{"formula": "Si(100)-(2×1), with one Cl on each dimer atom", "case": "etch step (*Si)2(*SiCl)SiCl + CF3(g) → (*Si)2SiCl(CF3) + *SiCl• (CF3• breaking the Si-Si dimer bond), 1.18 nm² cell", "xc": "rev-vdW-DF2//r2SCAN+rVV10", "remark": "r2SCAN+rVV10 missed its lab check on barriers; a lower path may exist; semilocal DFT tends to lower or remove radicals' barriers", "forward barrier from the adsorbed state [eV]": 0.64, "E(TS) − E(separated reactants) [eV]": 0.49, "backward barrier [eV]": 0.82, "overall activation energy (maximum energy increase from any state to any subsequent state) [eV]": 0.64}
{"formula": "cubic In2O3 (space group Ia-3) in which Zr replaces 1.56% of the In atoms (4.8×10²⁰ cm⁻³)", "case": "ordered array of neutral impurities, 6 nearest-neighbor O, pure host's r2SCAN lattice, local symmetry 2, spin-orbit coupling neglected", "xc": "TASK on r2SCAN geometries", "remark": "the same calculation in HSE06 missed its lab check; another form is close in energy, and other methods may prefer it", "E_F − E_VBM [eV]": 3.440, "optical band gap widening [eV]": 0.783, "m*_opt (electrons) [m_e]": 0.351, "Drude plasma frequency [eV]": 1.37}
{"formula": "diffusion of the interstitial O along the coincidence interface of Al3Sc(111) with Ti(0001)", "case": "surface cell ratio 1:4, misorientation 0°, Ti strain ε1 = -1.6%, ε2 = -1.6%", "xc": "r2SCAN", "remark": "this method missed its lab check; an idealized interface; the defect probably lies lower away from the interface", "diffusion barrier along [10-1] [eV]": 1.05, "diffusion barrier along [-12-1] [eV]": 1.05, "minimum migration barrier over directions, relative to the bulk value [eV]": 0.46, "migration barrier in the easiest direction minus the bulk's, plus the segregation energy [eV]": -1.11}
{"formula": "amorphous GaZnO_x (Ga/Zn = 2/1)", "case": "Zn atom (bonded to 4 O; 2.59 Å from the defect) at an O vacancy holding one H (charge +1; as H on metal; the missing O was bonded to 2 Ga and 2 Zn; nearest metals Ga at 1.7 Å, Ga at 2.2 Å, Zn at 2.5 Å, Zn at 2.5 Å and Zn at 2.9 Å)", "xc": "HSE06 on r2SCAN geometries", "remark": "such values missed their lab check; a learned potential made the glass", "C_Q (e²qQ/h) of ⁶⁷Zn [MHz]": 25.5}
{"formula": "amorphous InGaO_x (In/Ga = 3/1)", "case": "In atom (with a share of the trapped electrons; neighbours O at 2.09, 2.15, 2.16 and 2.27 Å; nearest metal In at 2.87 Å; 1.8 Å from the defect) at an O vacancy (charge 0; the missing O was bonded to 3 In and 1 Ga; nearest metals In at 1.8 Å, In at 2.0 Å, Ga at 2.1 Å, In at 2.7 Å and Ga at 3.7 Å)", "xc": "HSE06 ΔSCF on r2SCAN geometries", "remark": "not checked against measurements; a learned potential made the glass; it may ionize in a larger cell", "In 3d XPS binding energy shift vs. the mean over In atoms in the defect-free film [eV]": -0.60}
{"formula": "*CH2C(C)O → *CHC(C)O + *H on the Al/Ru-terminated RuAl(110) facet", "xc": "harmonic transition-state theory on optB88-vdW//rev-vdW-DF2", "remark": "the same calculation in rev-vdW-DF2 missed its lab check on barriers", "200 °C forward rate constant, log10(k/s⁻¹)": 1.2, "300 °C forward rate constant, log10(k/s⁻¹)": 3.3, "400 °C forward rate constant, log10(k/s⁻¹)": 4.7, "300 °C reverse rate constant per site at unit coverages, log10(k/s⁻¹)": 5.7}
{"formula": "rhombohedral BaTiO3", "case": "W at an interstitial site (W(i))", "xc": "r2SCAN with HSE06 band edges", "remark": "a lower state may be missing; spin-orbit coupling matters here, and is left out; less sure for a partly filled d or f shell; an unsure finite-size correction; the host's gap is unsure; the guest may have taken a host atom's site", "(+5/+6) transition level above the valence band [eV]": 2.13, "(+5/+6) transition level below the conduction band [eV]": 1.83}
{"formula": "nitrided GeO2 on Ge(001)", "case": "N atom (bonded to 3 Ge at 1.82 to 1.92 Å; 3.7 Å from the defect's centre; 0.9 Å into the amorphous GeO2 from the interface) at a Ge dangling bond (backed by three Ge) (charge -1; 0.5 Å into the Ge from the interface) in a stack", "xc": "PBEsol ΔSCF on HSE06 geometries", "remark": "atoms' shifts narrowly missed their lab check; one small model of the interface", "N 1s BE (vs. Ge VBM, calibrated to one measured peak) [eV]": 397.71}